formula  system  method  remark  result
a Ga vacancy with added H near the interface of amorphous SiO2 on amorphous InGaZnO4  2.6 Å into the amorphous InGaZnO4 from interface 1  HISS  one site in one model; includes a wider rearrangement of the stack; the same calculation in HSE06 missed its lab check  (+3/+2) charge transition level above the a-InGaZnO4 VBM 1.16 eV; (+2/+1) charge transition level above the a-InGaZnO4 VBM 1.61 eV; (0/-2) charge transition level above the a-InGaZnO4 VBM 1.92 eV
N on O's site with added F near the interface of amorphous Al2O3 on amorphous InGaZnO4  2.5 Å into the amorphous InGaZnO4 from interface 1  HSE06  one site in one model; includes a wider rearrangement of the stack; this method missed its lab check  (+2/+1) charge transition level above the a-InGaZnO4 VBM 1.19 eV